[harmonic transition-state theory on RPBE//rev-vdW-DF2] elementary step cyclo[C(CH3)(NCH3)N(CH3)SiH]* → cyclo[C(CH3)(NCH3)N(CH3)Si]* + H* on the Ni(111) surface (remark: no saddle was found on the path): log10 of the forward rate constant in s⁻¹ (200 °C) = 12.9, log10 of the forward rate constant in s⁻¹ (300 °C) = 13.0, log10 of the forward rate constant in s⁻¹ (400 °C) = 13.1
[PBEsol] polar orthorhombic (Pca21) ZrO2 with La on 9.38% of the cation sites and V on 9.38% of the cation sites, stress-free, one quasi-random Zr26La3V3O64 cell (remark: the polar phase is strongly distorted): mean static permittivity (at fixed strain) = 34.5, static permittivity along the long axis a (at fixed strain) = 26.3, static permittivity along b (at fixed strain) = 36.1, static permittivity along the polar axis c (at fixed strain) = 40.9
[optB88-vdW//rev-vdW-DF2] dissociation of adsorbed AlH(CH3)2 into Al(CH3)2* and H* on Al-terminated RuAl(100) bearing 1.9 PF3 per nm², supercell area of 1.07 nm² (remark: the same calculation in rev-vdW-DF2 missed its lab check on clean surfaces' barriers; it may split as it lands): activation barrier from the adsorbed reactant = 0.90 eV
[r²SCAN] amorphous In-Zn oxide (In:Zn = 2:1), O atom (bonded to 3 In and 1 Zn; 2.77 Å from the defect) at interstitial H (charge -1; as H on metal; nearest metals In at 1.8 Å, In at 2.0 Å, Zn at 2.9 Å, Zn at 3.1 Å and In at 3.4 Å) (remark: not checked against measurements; a learned potential made the glass; usually not the lowest form at this charge; without the cell's charged background, about 0.2 eV higher per unit of positive charge; with the core hole its sign may differ): initial-state O 1s binding-energy shift (relative to its element's mean in the defect-free film) = -0.31 eV, initial-state O 1s binding-energy shift (relative to the same atom without the defect) = 0.13 eV
[r²SCAN] Rh [Fm-3m, No. 225], Cl-O pair (Cl on Rh's site and interstitial O), 108-atom host supercell, defects separated by 3.10 Å, no host atom adjacent to both, 4 rhodium atoms next to the oxygen: change in the relaxation volume on pairing = 0.2 Å³, largest displacement of a host atom = 0.29 Å, Bader charge of Cl = -0.41 e, shortest Cl-Rh distance = 2.38 Å, displacement of Cl off the lattice site = 0.46 Å, Bader charge of O = -0.86 e
[r²SCAN+rVV10//rev-vdW-DF2] adlayer of EtCp on Al-terminated NiAl(100), supercell area of 1.49 nm² (remark: not checked against measurements): mean formation energy per adsorbate (4.7 per nm², against CH4(g) and H2(g)) = 6.91 eV
[r²SCAN+rVV10 on rev-vdW-DF2 geometries] unmodified ZrN (100) surface, ordered monolayer of the amine C12H27N (R-NH2 → RNH2*, R = dodecyl) (remark: not checked against measurements; a small difference, which magnifies errors): reaction energy per added molecule (on going from 3.18 to 3.82 per nm², negative if favourable) = -1.8 eV, reaction energy per added molecule (on going from 3.82 to 4.77 per nm², negative if favourable) = -1.4 eV
[harmonic transition-state theory on r²SCAN+rVV10//rev-vdW-DF2] acac elimination, SiHOC(CH3)(CHC(CH3)(O))* → acac* + SiH*, on Sc/Si-terminated ScSi(010) (c < a < b axis convention), acac: acetylacetonate (remark: the same calculation in rev-vdW-DF2 missed its lab check on barriers): log10 of the forward rate constant in s⁻¹ (200 °C) = 8.9, log10 of the forward rate constant in s⁻¹ (300 °C) = 9.7, log10 of the forward rate constant in s⁻¹ (400 °C) = 10.2, log10 of the backward rate constant in s⁻¹ (300 °C, per site at unit coverages) = 2.0
[r²SCAN] Mg atom inserted into amorphous Ti35Al15N50, relaxed from the largest voids, site-averaged (remark: this method missed its lab check; a learned potential made the glass; an estimate, as the glass settled further at some sites; single hops understate the barrier to diffusion): solution energy at the easiest hop's saddle (against bulk Mg) = 1.60 eV
[r²SCAN+rVV10] WO3 glass, reaction W-O + H2S → W-SH + H-O of one molecule with one W-O bond, at one 1.7 Å bond picked for a low transition state, with the attacked W bonded to 4 O, and the leaving O to 1 W (remark: a learned potential made the glass; its cells are open ones, with large voids; the attacked bond doesn't fully break): calculated gap of the cell at Γ (at the transition state) = 2.06 eV, calculated gap of the cell at Γ (in the product) = 2.07 eV
[transition-state theory on r²SCAN+rVV10] isolated Mg adatom at the A step of stepped Al(111) (square microfacet) (remark: this method missed its lab check on barriers; only a scale, as the barrier is under 3 kT): rate per path of hopping on the terrace (25 °C) = 7.1e+11 s⁻¹, rate per path of hopping on the terrace (100 °C) = 8.2e+11 s⁻¹, rate per path of hopping on the terrace (250 °C) = 9.8e+11 s⁻¹, rate per path of hopping on the terrace (400 °C) = 1.1e+12 s⁻¹
[r²SCAN] Cu [Fm-3m, No. 225], Si-Ti pair (Si on Cu's site and Ti on Cu's site), supercell, N_sites = 108 (remark: not checked against measurements; only an order of magnitude, with no vibrational entropy): log10 of the equilibrium pairing constant (the pairs' concentration over the product of the lone atoms', all per host atom, in dilute solution at 100 °C) = 2.3, log10 of the equilibrium pairing constant (the pairs' concentration over the product of the lone atoms', all per host atom, in dilute solution at 400 °C) = 1.9
[rev-vdW-DF2] a 6-atom Sb cluster on β-Si3N4(10-10) with 4.5 NH2 and 4.5 NH per nm², unreacted with the surface (remark: the same calculation in r2SCAN+rVV10 missed its lab check; the flat form isn't level): energy of the heaped or upright form less the flat-lying form = -1.05 eV
[r²SCAN] TaC [Fm-3m], in tension along [110], other stresses relaxed (remark: past the first instability in r2SCAN): transverse strain (perpendicular to the load and to [001], at 25% tensile strain) = -6.6 %, transverse strain (perpendicular to the load and to [001], at 27.5% tensile strain) = -7.0 %, transverse strain (perpendicular to the load and to [001], at 30% tensile strain) = -7.5 %, transverse strain (perpendicular to the load and to [001], at 32.5% tensile strain) = -7.8 %, transverse strain (perpendicular to the load and to [001], at 35% tensile strain) = -8.0 %, transverse strain (perpendicular to the load and to [001], at 37.5% tensile strain) = -8.3 %
[binary-encounter-Bethe (BEB) theory on Hartree-Fock orbitals with an ωB97M-V threshold] gaseous Co(CO)2(NO)(CNMe), name: dicarbonyl(methyl isocyanide)(nitrosyl)cobalt (remark: not checked against measurements; its ionization threshold is unsure; spin-contaminated): electron-impact ionization rate coefficient (Maxwellian electrons, kT = 2 eV) = 5.4e-16 m³/s, electron-impact ionization rate coefficient (Maxwellian electrons, kT = 3 eV) = 3e-15 m³/s
[r²SCAN+rVV10] Pca2₁ Hf0.5Zr0.5O2 with Sr on 6.25% and W on 6.25% of the cation sites, zero stress, single Hf14Zr14Sr2W2O64 SQS, homogeneous polarization switching via Pbcm, O ions crossing the cation planes (remark: not checked against measurements): switching barrier = 126.9 meV per formula unit, energy of the reversed state relative to the start, with the dopants left in place = 2.0 meV per formula unit, spontaneous polarization (half the charge switched along c) = 68.1 μC/cm²
[LAK ΔSCF on r²SCAN geometries] In-Ga-O in the amorphous phase (In:Ga at. ratio 1:5), Ga atom (neighbours O at 1.84, 1.92 and 2.02 Å; H at 1.58 Å; nearest metal Ga at 2.89 Å; 1.58 Å from the defect) at an O vacancy holding one H (charge -1; as H on metal; the missing O was bonded to 3 Ga; nearest metals Ga at 2.0 Å, Ga at 2.2 Å, Ga at 2.2 Å, Ga at 3.4 Å and In at 3.5 Å) (remark: not checked against measurements; a learned potential made the glass; it may ionize in a larger cell; metals trap two of the electrons, and in HSE06 such forms are almost never as stable as charge +1; without the cell's charged background, about 0.2 eV higher per unit of positive charge): core-level Ga 2p binding-energy shift (relative to its element's mean in the defect-free film) = 0.00 eV
[collision theory for hard spheres 5 Å across] the gas-phase oxidative addition Mo(CH2CHCHCH2)2 + H2 → MoH2(CH2CHCHCH2)2 (remark: not checked against measurements; no saddle was found, and the real rate may be far lower; needs a change of spin, so may be far slower; another path, which needs no crossing of spins, may set the rate; may be far slower at low pressure): log10 of an upper bound on the rate constant in cm³ molecule⁻¹ s⁻¹ (100 °C, singlet path, high-pressure limit) = -8.8, log10 of an upper bound on the rate constant in cm³ molecule⁻¹ s⁻¹ (200 °C, singlet path, high-pressure limit) = -8.8, log10 of an upper bound on the rate constant in cm³ molecule⁻¹ s⁻¹ (300 °C, singlet path, high-pressure limit) = -8.7, log10 of an upper bound on the rate constant in cm³ molecule⁻¹ s⁻¹ (400 °C, singlet path, high-pressure limit) = -8.7
[one-shot HSE06 on r²SCAN+rVV10 orbitals and geometries] unsupported (101) nanosheet comprising 4 cationic layers of orthorhombic Pca21-Hf0.5Zr0.5O2, spontaneous polarization along c, Hf and Zr on alternating atomic planes, 1 × 2 lateral cell, positive face gains and negative face loses 1 O²⁻ per 74 Å² (remark: not checked against measurements; the bare film is only metastable; it may have no barrier to the lower form; only metastable): energy change from the bare film (per pair of charges put on the faces, negative if favorable) = -0.438 eV, change in ionisation energy from the bare film (from the bulk band edge, mean of both faces) = 0.54 eV
[r²SCAN+rVV10] amorphous InGaZnO4 with 6.9 OH per nm², band of the O-H stretch of hydrogen-bonded OH bonded to Ga and Hf (one mode per cell) at the reacting site after the step O-HfCl3* + H2O → O-HfCl2(OH)* + HCl (earlier: HfCl4 binds at O-H and loses Cl as HCl), 1.2 nm² cell (remark: one small patch, and a learned potential made the glass; other bonds also changed, which the equation doesn't show; the product may have lower forms): mean length of the stretching bonds = 0.974 Å, Cartesian force constant between the bond's two atoms (along the bond) = 43.6 eV/Å², hydrogen-bond length from H to O = 1.89 Å
[ωB97M-V//ωB97X-D3(BJ)] protolysis of Pt(MeCp)Me3 with CH3CH2OH in the gas phase, yielding Pt(CH3CH2O)(CH3)3 + MeCpH, MeCpH: 1-methylcyclopentadiene: Eckart tunneling factor at the highest transition state (100 °C) = 1, Eckart tunneling factor at the highest transition state (200 °C) = 1, Eckart tunneling factor at the highest transition state (300 °C) = 1, Eckart tunneling factor at the highest transition state (400 °C) = 1
[HSE06] zinc-blende GaAs [F-43m], B on Ga's site next to a vacancy of As, net spin 0 μB at charge +1 and 1 μB at charge 0, in a metastable form at charge 0 (remark: such barriers missed their lab check, and real ones can be far lower): classical capture barrier from the configuration-coordinate curves (electron capture at charge +1) = 0.17 eV, Marcus capture barrier (electron capture at charge +1) = 0.04 eV, Marcus capture barrier (hole capture at charge 0) = 1.08 eV
[r²SCAN+rVV10] amorphous SiO2 (OH/Si = 1/6, modeled as Si36O75H6), reaction Si-OH + H2S → Si-SH + H2O of one molecule with one Si-OH bond, lowest value found among bonds of this type (remark: barely checked against measurements; the glass is a bond-switching model; probably about 0.2 eV too low, to judge by coupled cluster on molecules): transition-state energy (relative to the free gas and the empty glass) = 1.23 eV
[binary-encounter-Bethe (BEB) theory on G0W0 levels//ωB97X-D3(BJ)] gaseous GaCl(OMe), name: chloro(methoxo)gallium (remark: not checked against measurements): electron-impact ionization rate coefficient (Maxwellian electrons, kT = 2 eV) = 2.9e-16 m³/s, electron-impact ionization rate coefficient (Maxwellian electrons, kT = 3 eV) = 2.4e-15 m³/s, electron-impact ionization rate coefficient (Maxwellian electrons, kT = 5 eV) = 1.5e-14 m³/s, electron-impact ionization rate coefficient (Maxwellian electrons, kT = 10 eV) = 7.8e-14 m³/s